Simulation summary

Formula	Symmetry	System	Method	net magnetization [Bohr magnetons per atom]
LuCeSn6	P4/mmm	-	DFT (PBE)	0.1
MoReTe4	P-6m2	-	DFT (PBEsol)	0.1
NaLiMn2O4	P2	-2% uniaxial strain along [001]	DFT (PBEsol)	0.0
NbVS4	P2/m, monoclinic	-	DFT (PBE)	0.2